Computed values

amorphous HfO2 surface with an OH density of 6.7 nm⁻², reaction Hf(NMe2)4 → HfC8H24N4(H)* (in which the surface's O-H bond parts, with what it took from the surface in brackets; Hf(NMe2)4 = tetrakis(dimethylamido)hafnium) at a full inhibitor layer of butyl(dimethylamino)dimethylsilane (bound by SiMe2(nBu)(NMe2) + H* → SiC6H15* + C2H7N; 2.5 per nm²), less one molecule per cell,, 1.19 nm² surface unit cell by optB88-vdW//r2SCAN+rVV10 (remark: not checked against measurements; one patch of a glass that a learned potential made) -> ETS − E(separated reactants) -0.72 eV, activation barrier from the adsorbed state 0.11 eV, ΔE, separated reactants → adsorbed products -1.83 eV
bare TiN(100), reaction [C2H5O]* + Mo(CO)6 → [C2H5O]Mo(CO)5* + CO at a full inhibitor layer of ethanol (bound by EtOH → C2H5O* + ½ H2; 6.7 per nm²), 1.78 nm² cell by optB88-vdW//r2SCAN+rVV10 (remark: not checked against measurements; from a constrained structure, not a true saddle) -> ETS − E(separated reactants) 3.97 eV